[r2SCAN meta-GGA] monoclinic Mg2Ag5 intermetallic in C2/c: shear modulus = 26.5 GPa, Young's modulus = 71.8 GPa, Poisson ratio = 0.36, density = 7.93 g/cm³, hydrostatic bulk modulus = 84.1 GPa, universal anisotropy index = 0.98
[r2SCAN+U] NaFe3(SO4)2(OH)6 in C2: shear modulus = 40.5 GPa, Young's modulus = 99.0 GPa, Poisson ratio = 0.22, density = 3.14 g/cm³, hydrostatic bulk modulus = 55.6 GPa, universal anisotropy index = 0.52; vs observed: NaFe3(SO4)2(OH)6 (natrojarosite, R-3m): density 3.18 g/cm³
[r2SCAN meta-GGA] orthorhombic lanthanum hafnium oxide La2HfO5 in Cmcm: shear modulus = 24.2 GPa, Young's modulus = 68.3 GPa, Poisson ratio = 0.41, density = 6.34 g/cm³, hydrostatic bulk modulus = 127 GPa, universal anisotropy index = 25
[r2SCAN meta-GGA] orthorhombic CaMg6Zn6 intermetallic in Immm: shear modulus = 37.0 GPa, Young's modulus = 90.7 GPa, Poisson ratio = 0.23, density = 3.97 g/cm³, hydrostatic bulk modulus = 55.1 GPa, universal anisotropy index = 0.08
[r2SCAN meta-GGA] Y2WO6 in P212121: shear modulus = 66.6 GPa, Young's modulus = 174 GPa, Poisson ratio = 0.30, density = 6.50 g/cm³, hydrostatic bulk modulus = 148 GPa, universal anisotropy index = 0.02; vs observed: Y2WO6 (P21/m): density 6630 kg/m³, or 6.63 g/cm³
[r2SCAN meta-GGA] SrSc2Pt3 in P4/mmm: shear modulus = 37.1 GPa, Young's modulus = 99.4 GPa, Poisson ratio = 0.34, density = 10.6 g/cm³, hydrostatic bulk modulus = 104 GPa, universal anisotropy index = 0.30
[r2SCAN+rVV10] CrZr6I12 in R-3: shear modulus = 16.2 GPa, Young's modulus = 38.9 GPa, Poisson ratio = 0.20, density = 5.46 g/cm³, hydrostatic bulk modulus = 21.4 GPa, universal anisotropy index = 0.09
[r2SCAN meta-GGA] monoclinic Ca2Au3Ga intermetallic in Cm: shear modulus = 20.3 GPa, Young's modulus = 55.7 GPa, Poisson ratio = 0.37, density = 9.41 g/cm³, hydrostatic bulk modulus = 69.1 GPa, universal anisotropy index = 0.66
[r2SCAN meta-GGA] rhombohedral Al2Se3O12 in R-3: shear modulus = 42.5 GPa, Young's modulus = 103 GPa, Poisson ratio = 0.22, density = 3.61 g/cm³, hydrostatic bulk modulus = 60.9 GPa, universal anisotropy index = 0.26; vs observed: density 3.62 g/cm³ (rhombohedral, powder, X-ray density)
[r2SCAN meta-GGA] Li2AgPb in F-43m: shear modulus = 18.4 GPa, Young's modulus = 48.7 GPa, Poisson ratio = 0.32, density = 7.30 g/cm³, hydrostatic bulk modulus = 45.0 GPa, universal anisotropy index = 5.2
[r2SCAN meta-GGA] cubic yttrium rhodium phosphide Y2Rh6P in Fm-3m: shear modulus = 57.9 GPa, Young's modulus = 157 GPa, Poisson ratio = 0.36, density = 9.41 g/cm³, hydrostatic bulk modulus = 183 GPa, universal anisotropy index = 0.07
[r2SCAN meta-GGA] tetragonal CaHfAu2 intermetallic in P4/mmm: shear modulus = 34.0 GPa, Young's modulus = 90.7 GPa, Poisson ratio = 0.34, density = 11.8 g/cm³, hydrostatic bulk modulus = 92.0 GPa, universal anisotropy index = 0.65
[r2SCAN meta-GGA] rhombohedral zinc scandium oxide Zn2Sc2O5 in R3m: shear modulus = 55.6 GPa, Young's modulus = 150 GPa, Poisson ratio = 0.35, density = 4.55 g/cm³, hydrostatic bulk modulus = 160 GPa, universal anisotropy index = 0.38
[r2SCAN meta-GGA] ScPd5Te in P4/mmm: shear modulus = 42.6 GPa, Young's modulus = 116 GPa, Poisson ratio = 0.36, density = 9.58 g/cm³, hydrostatic bulk modulus = 136 GPa, universal anisotropy index = 1.2
[r2SCAN meta-GGA] monoclinic potassium sodium thorium oxide K3NaTh2O6 in C2/c: shear modulus = 31.5 GPa, Young's modulus = 81.0 GPa, Poisson ratio = 0.29, density = 5.45 g/cm³, hydrostatic bulk modulus = 61.8 GPa, universal anisotropy index = 0.53
[r2SCAN meta-GGA] tetragonal LaPd2ZnAl intermetallic in I-4m2: shear modulus = 15.3 GPa, Young's modulus = 43.6 GPa, Poisson ratio = 0.43, density = 7.51 g/cm³, hydrostatic bulk modulus = 98.5 GPa, universal anisotropy index = 3.5